## monolayer MoS₂ with 1.4 H per nm² added, recoil ejection of H from the surface, outermost H atom with 1 H-S bond to the surface, recoil along the outward surface normal, 1.40 nm² cell, 0 K
r²SCAN molecular dynamics results
remark: not checked against measurements
outward kinetic energy left to the H once it has escaped (estimated after a recoil of 1.239 eV): 0.05 eV
outward kinetic energy left to the H once it has escaped (estimated after a recoil of 1.9 eV): 0.73 eV